gas-phase dissociative electron attachment e⁻ + W(NtBu) → W + NtBu⁻ by B2GP-PLYP-D3(BJ)//ωB97X-D3(BJ) (remark: not checked against measurements; spin-contaminated; a ground state's spin is unsure) -> 0 K thermochemical threshold energy 5.58 eV
gas-phase electron-impact dissociative ionization GaCl(OH)2 + e⁻ → OH⁺ + GaCl(OH) + 2e⁻ by PBE0-D3(BJ)//ωB97X-D3(BJ) (remark: not checked against measurements) -> 0 K thermochemical threshold energy 17.08 eV